Computed values

Formula  Space group  System  Functional  Remark  Result
BaMo₂O₁₆SrV₄  C2/m, #12  -  SevenNet-0 (machine-learned potential)  -  bulk elastic modulus 51 GPa
hcp Ag  -  Sn substitutional (SnAg), 1 of 36 replaced  optB88-vdW  doubtful  electronic density of states near the Fermi level (within about 0.4 eV) 0.265 states/eV per atom
elpasolite CuF₆NaRb₂  -  Cd substituting for Cu (CdCu), 1 of 4 replaced  hybrid DFT (HSE06)  -  calculated widest band gap in the vicinity of the Fermi level 4.415 eV; calculated energy gap between occupied and unoccupied states 0.727 eV; net spin magnetization integrated over the cell 5 Bohr magnetons; maximum local spin moment 1.209 Bohr magnetons
CN₂Nb₃  P6̄2m, #189  -  PET-OMAD-S (machine-learned potential)  -  softest optical mode frequency at q = 0 (negative if unstable) 217.5 1/cm
NbW3Mo2C3  P3m1  neutral W vacancy (site 3 of 3), 36-atom cell, from the pure elements  DFT (r2SCAN)  -  formation energy E_f 2.2 eV
FeO₄P  P1̄, #2  neutral vacant O site (VO) (site 1 of 4), 36 atoms per supercell  DFT (r2SCAN)  -  net spin magnetization integrated over the cell 0.000 Bohr magnetons; maximum local spin moment 3.984 Bohr magnetons
ScNbGe  -  (001) film, about 7 Å thick (on the ordered crystal's own axes), with La for the outermost Sc  WC  -  calculated band gap 0.0 eV
NiPd₂Te₆  P3̄1m, #162  neutral vacant Te site (VTe), 27 atoms per supercell  DFT (LDA)  -  electronic density of states near the Fermi level (within about 0.4 eV) 0.540 states/eV per atom
Mo₆Nb₂W(100) slab  C2/m, #12  12.1 Å thin film  hybrid DFT (HSE06)  -  work function φ 3.8 eV
AsSc₂Se(112̄0) slab  R3̄m, #166  5.7 Å thin film  DFT (r2SCAN)  -  work function φ 3.6 eV
Au₂NiSb₆(112̄0) slab  P3̄1m, #162  13.6 Å thin film  DFT (r2SCAN)  -  work function φ 4.7 eV
HfNi₂Ti  R3̄m, #166  -  PET-OMat-S (machine-learned potential)  without LO-TO splitting  highest optical phonon frequency at Γ 250 1/cm
Ca₂InNi₄Sb₃  C222, #21  Sr substituting for Ca (SrCa), 1 of 6 replaced  AM05  -  electronic density of states near the Fermi level (within about 0.4 eV) 0.578 states/eV per atom
In3GaBi4  P-43m  Ge substituting for Ga, 1 in 4  DFT (PBEsol)  -  substitution energy E_sub 0.3 eV
AsNb₂P  C2, #5  Ti substituting for Nb (TiNb) (site 3 of 5), 1 of 16 replaced  vdW-DF  doubtful: it includes the strain energy of another functional's geometry  substitution energy E_sub -0.1 eV
NbV2  P63/mmc  (10-10) surface, 4.4 Å film  DFT (PBEsol)  -  surface formation energy 2.9 J m-2
HfNbO₄  P4̄2₁m, #113  neutral vacant Nb site (VNb), 24 atoms per supercell  DFT (r2SCAN)  doubtful: a missing or small moment may come from starting with too little spin, or none  electronic density of states near the Fermi level (within about 0.4 eV) 0.383 states/eV per atom
Ge₇S₃Se₄  Cm, #8  neutral vacant Se site (VSe) (site 3 of 4), 42 atoms per supercell  DFT (PBEsol)  -  average outward relaxation of the first-neighbor shell around the defect -0.129 Å; maximum displacement of a host atom from its unrelaxed position 0.306 Å
InSbTe2  R3m  -  DFT (r2SCAN)  -  formation energy from the elements -0.2 eV per atom
chalcopyrite As₂CdSn  -  P substituting for As (PAs), 1 of 20 replaced  hybrid DFT (HSE06)  doubtful: it includes the strain energy of another functional's geometry  substitution energy E_sub 0.0 eV
tetragonal F₂Pd(001) slab  -  8.7 Å thin film  DFT (PBEsol)  -  electronic density of states near the Fermi level (within about 0.2 eV) 0.824 states/eV per atom
Cu₄SnZn₈  C2/m, #12  Cd substituting for Zn (CdZn) (14-fold site), 1 of 16 replaced  r²SCAN+SOC  -  substitution energy E_sub 0.3 eV
Au₆InSc₈Sn  C2/m, #12  -  mBEEF  -  electronic density of states near the Fermi level (within about 0.4 eV) 0.653 states/eV per atom
BaCd₂Rb₂Se₄  C2/m, #12  -  DFT (r2SCAN)  -  formation energy from the elements -1.4 eV per atom